DFT results

HSE06 run on CaRh2Al2 (No. 127) finished: density of states within about 0.2 eV of the Fermi level = 0.229 states/eV per atom
TASK run on Hf3Pd2In3 (No. 189), (10-10)-oriented surface, 12.9 Å thick finished: density of states within about 0.2 eV of the Fermi level = 0.569 states/eV per atom
PBEsol run on CaAu2GaAl, (100) film, about 8 Å thick, with Zn for the outermost Al finished: density of states within about 0.2 eV of the Fermi level = 0.540 states/eV per atom
PBEsol run on GdLa2O3 (No. 164), (10-10)-oriented surface, 9.2 Å thick finished: density of states within about 0.2 eV of the Fermi level = 0.454 states/eV per atom, spin polarisation near the Fermi level = -3.69 %
LDA run on Ca4Sn2N (No. 141), (001)-oriented surface, 14.3 Å thick finished: density of states within about 0.2 eV of the Fermi level = 0.718 states/eV per atom
optB86b-vdW+SOC run on PtPd3Ni4 (No. 139) finished: density of states within about 0.2 eV of the Fermi level = 1.639 states/eV per atom, largest spin moment on one atom = 0.720 μB, largest orbital moment on one atom, in size = 0.114 μB
HSE06 run on Mg2GaAl2 (No. 10) finished: density of states within about 0.2 eV of the Fermi level = 0.344 states/eV per atom
PBEsol run on VCrFeSi (No. 216), (110)-oriented surface, 6.0 Å thick finished: density of states within about 0.2 eV of the Fermi level = 0.839 states/eV per atom, spin polarisation near the Fermi level = -18.49 %, largest spin moment on one atom = 2.145 μB